Within r2SCAN+D3(BJ), LaLuO2Bi2S4 (space group Imma) is found to have an average distance between La and its 4 nearest neighbours of 2.393 angstrom.

La3YTe4O4 (space group C2) was studied in DFT (r2SCAN), where its average distance between La and its 4 nearest neighbours equals 2.479 angstrom and its average distance between Y and its 4 nearest neighbours equals 2.349 angstrom.

Within hybrid DFT (HSE06), La3YCu4S4Te4 (space group P1) is found to have an average distance between La and its 4 nearest neighbours of 2.932 angstrom.